Simulation summary

* nitrogen on oxygen's site in a stack of monoclinic HfO₂(010) sandwiched between TiN(001) electrodes with 3.7 more oxygen atoms per nm², 2.1 Å from the outermost electrode layer at interface 1, site with 2 Hf + 1 Ti nearest neighbours, areal density 9.4×10¹³ cm⁻²: LAK (remark: one site in one model; only its sign was checked against measurements) change in electron barrier height, ΔΦB,n (positive = higher EWF) 0.10 eV
* HfSiO4 in I41/amd, F on O's site, charge 0, spin 1/2, about Cs symmetry: r²SCAN on HSE06 geometries (remark: this charge is never the stable one) total net spin on fluorine atoms 0.00 electrons, total net spin on hafnium atoms 0.05 electrons, total net spin on oxygen atoms 0.41 electrons, total net spin on silicon atoms 0.54 electrons
* diamond (C), diffusion of carbon-site gallium via carbon vacancies, path: the lowest for long-range travel, charge -2: HSE (remark: depends on the cell's size; the same calculation in r2SCAN missed its lab check) migration volume ΔVm = ∂Em/∂P 5.1 Å3, biaxial strain sensitivity of the activation energy for migration, (001) plane, tension positive, signed minimum over orientations -473 meV/%, biaxial strain sensitivity of the activation energy for migration, (001) plane, tension positive, signed maximum over orientations 151 meV/%, lower limit over orientations of the slope of hopping barrier versus tensile strain, uniaxial loading along [110] -234 meV/%, max. dE_m/dε over orientations (uniaxial stress ∥ [110], tensile ε > 0) 270 meV/%
* asymmetric 43.1° grain boundary (3 -15 5)/(13 -9 3) (Σ37) in fluorite NiSi2: r²SCAN (remark: not checked against measurements) GBE 1.03 J/m²
* β-Si₃N₄, substitutional oxygen impurity at the nitrogen site (O_N), N(2c) site on the C3 axis, defect charge -1: GGA-PBEsol (remark: its small supercell probably lowers the symmetry) on-site force constant of O along the softest direction 6.4 eV/Å², intermediate principal value of the onsite force-constant tensor Φii of the oxygen atom 15.3 eV/Å², on-site IFC of O (stiffest axis) 45.5 eV/Å²
* gas-phase bond fission of SnCl₄(PH₃) yielding SnCl₃(PH₃) + Cl: PBE0-D3(BJ)//ωB97X-D3(BJ) (remark: not checked against measurements) BDE(0 K) 3.36 eV
* clean C54-TiSi₂(001), reaction MoO2Cl2 → MoO2Cl* + Cl* at a full inhibitor layer of 3-hexyne (bound by hexyne → C6H9* + H*; 2.6 per nm²), less one molecule per cell,, 1.57 nm² supercell, gas pressure 10 Pa: transition-state theory on r²SCAN+rVV10 (remark: not checked against measurements; the product can fall back, so it assumes a further step that takes 1 s; the slab has a lower form; with estimated vibrations) base-10 logarithm of the per-site net rate in s⁻¹ at 250 °C, assuming no competing reactions -10.4, base-10 logarithm of the per-site net rate in s⁻¹ at 400 °C, assuming no competing reactions -8.0, base-10 logarithm of the per-site net rate in s⁻¹ at 550 °C, assuming no competing reactions -6.6
* anion dissociation (BClBr₂⁻ → BBr₂ + Cl⁻, gas phase): ωB97M-V//ωB97X-D3(BJ) (remark: not checked against measurements) D(0 K) 2.21 eV